DFT results

We ran DFT-PBE on TaBiCs4F12 in No. 164 (-1% uniaxial strain along [1-100]) and found that its mean transverse normal strain is 0.326 %.
When α-Si3N4 (+2.4% uniaxial strain along [11-20]) is calculated with DFT-PBE, the mean transverse normal strain is -0.575 %.
We ran DFT-PBEsol on AlGaInSb3 in No. 156 (+3.6% uniaxial strain along [11-20]) and found that its mean transverse normal strain is -1.008 %.
We ran DFT-PBEsol on Ni9Fe2Mn in No. 164 (+3% uniaxial strain along [11-20]) and found that its mean transverse normal strain is -0.852 %.
When FeSrCO2 in No. 123 (-4.5% uniaxial strain along [001]) is calculated with DFT-PBEsol, the mean transverse normal strain is 0.804 %.
We ran DFT (LDA) on ZnO (-2% uniaxial strain along [1-100]) and found that its mean transverse normal strain is 0.741 %.
We ran DFT-PBE on Al2CuCo in No. 123 (+3% uniaxial strain along [001]) and found that its mean transverse normal strain is -1.113 %.
We ran DFT-PBEsol on NbTa4TiC6 in No. 156 (+1.6% uniaxial strain along [0001]) and found that its mean transverse normal strain is -0.400 %.
We ran PBE+D3(BJ) on NbScN2I2 in No. 187 (-0.5% uniaxial strain along [0001]) and found that its mean transverse normal strain is 0.063 %.
We ran DFT-PBEsol on WC-type NbN in P-6m2 (-1% uniaxial strain along [0001]) and found that its mean transverse normal strain is 0.183 %.
When ordered In0.2Ga0.8As in No. 160 (+0.8% uniaxial strain along [1-100]) is calculated with DFT-PBE, the mean transverse normal strain is -0.181 %.
We ran DFT-PBEsol on CuBa2Tl2O6 in No. 139 (-1% uniaxial strain along [001]) (remark: doubtful) and found that its mean transverse normal strain is 0.382 %.